Computed values

When O replacing N (O_N) (site 1 of 3) in In2Sc3YN6 [C2] (1 of 18 replaced) is calculated with SevenNet-l3i5 (machine-learned potential), the substitution energy is -2.7 eV.